1. amorphous HfO2 with 6.7 OH per nm², reaction HfCl4 → HfCl3* + Cl* at a full inhibitor layer of 3-hexyne (bound by hexyne + H* → C6H11*; 2.5 per nm²), 1.19 nm² cell: optB88-vdW//r²SCAN+rVV10 (remark: not checked against measurements; a lower path may exist; includes a rearrangement of the surface; one patch of a glass that a learned potential made; the top may be a constrained point on the way into the layer) E$_{TS}$ relative to the separated reactants 0.00 eV, change in transition-state energy on inhibition, inhibited minus uninhibited, most favourable site on each surface 2.00 eV
2. amorphous Si3N4 with 4.3 NH2 and 4.3 NH per nm², reaction N-H* + Hf(NMe2)4 → N-Hf(NMe2)3* + HNMe2 (Hf(NMe2)4 = tetrakis(dimethylamido)hafnium) at a full inhibitor layer of CF3COOH (bound by CF3COOH + NH2* → C2O2F3* + NH3; 3.4 per nm²), less one molecule per cell,, 1.16 nm² cell: r²SCAN+rVV10 (remark: not checked against measurements; its edge-sharing tetrahedra may be unusually reactive; one patch of a glass that a learned potential made; the slab has a lower form) E$_{TS}$ relative to the separated reactants -0.16 eV, activation barrier relative to the adsorbed state 0.64 eV, change in transition-state energy on inhibition, inhibited minus uninhibited, most favourable site on each surface 0.75 eV, reaction energy to the adsorbed products, relative to the separated reactants -0.38 eV, energy of the separated products relative to the separated reactants -0.22 eV
3. a-SiO$_{2}$ with an OH site density of 4.1 sites/nm², reaction O-H* + Hf(NMe2)4 → O-Hf(NMe2)3* + HNMe2 (Hf(NMe2)4 = tetrakis(dimethylamido)hafnium) at a full inhibitor layer of CF3COOH (bound by CF3COOH + OH* → C2O2F3* + H2O; 3.4 per nm²), less one molecule per cell,, A = 1.45 nm² per cell: HSE06-D3(BJ)//r²SCAN+rVV10 (remark: not checked against measurements; from a constrained structure, not a true saddle; one patch of a glass that a learned potential made; the slab has a lower form) E$_{TS}$ relative to the separated reactants -0.04 eV, activation barrier relative to the adsorbed state 0.64 eV
4. clean (100) surface of TiN, reaction Ru(PhEt)(Et-chd) → Ru(PhEt)* + Et-chd* (Ru(PhEt)(Et-chd) = (1-ethyl-1,4-cyclohexadiene)(ethylbenzene)ruthenium) at a full inhibitor layer of acetic acid (bound by AcOH → C2H3O2* + ½ H2; 5.6 per nm²), less one molecule per cell,, A = 1.78 nm² per cell: r²SCAN+rVV10 (remark: not checked against measurements; a spectator ligand has slipped on or left its metal; from a constrained structure, not a true saddle) E$_{TS}$ relative to the separated reactants 2.05 eV, activation barrier relative to the adsorbed state 3.20 eV, change in transition-state energy on inhibition, inhibited minus uninhibited, most favourable site on each surface 1.95 eV
5. amorphous TiO2 with 4.1 OH per nm², reaction [C2H5O]* + Ru(tmm)(CO)3 → [C2H5O]Ru(tmm)(CO)2* + CO (Ru(tmm)(CO)3 = tricarbonyl(trimethylenemethane)ruthenium) at a full inhibitor layer of ethanol (bound by EtOH + OH* → C2H5O* + H2O; 4.1 per nm²), 1.46 nm² cell: rev-vdW-DF2//r²SCAN+rVV10 (remark: not checked against measurements; an unconfirmed saddle; one patch of a glass that a learned potential made) E$_{TS}$ relative to the separated reactants 1.14 eV, activation barrier relative to the adsorbed state 1.74 eV
6. clean (111) surface of copper, reaction [C2H2N3]* + HfCl4 → Cl* + [C2H2N3]HfCl3* at a full inhibitor layer of 1,2,4-triazole (bound by triazole → C2H2N3* + ½ H2; 5.4 per nm²), A = 1.48 nm² per cell: rev-vdW-DF2//r²SCAN+rVV10 (remark: not checked against measurements; the top may be a constrained point on the way into the layer) E$_{TS}$ relative to the separated reactants -0.29 eV
7. a-Ta$_{2}$O$_{5}$, reaction Ta-O + H2O → Ta-OH + H-O of one molecule with one Ta-O bond, attack on Ta bonded to 6 O, cleaving one 1.92 Å bond to O that bridges 2 Ta at 143°, site chosen for low product energy: r²SCAN+rVV10 (remark: barely checked against measurements; a learned potential made the glass; probably about 0.2 eV too low, to judge by coupled cluster on molecules; the search is unsure in glasses with a metal; the attacked bond doesn't fully break) transition-state energy relative to the gas-phase molecule and pristine glass 0.28 eV
8. bare Ru(0001), reaction HfCp(OMe)3 → C8H13HfO3* + H* (by C-H scission; HfCp(OMe)3 = (cyclopentadienyl)trimethoxohafnium) at a full inhibitor layer of bis(dimethylamino)dimethylsilane (bound by SiMe2(NMe2)2 → SiC6H17N2* + ½ H2; 1.9 per nm²), less one molecule per cell,, 1.57 nm² cell: rev-vdW-DF2//r²SCAN+rVV10 (remark: not checked against measurements) E$_{TS}$ relative to the separated reactants -0.55 eV, activation barrier relative to the adsorbed state 0.79 eV, change in transition-state energy on inhibition, inhibited minus uninhibited, most favourable site on each surface 1.28 eV, reaction energy to the adsorbed products, relative to the separated reactants -1.17 eV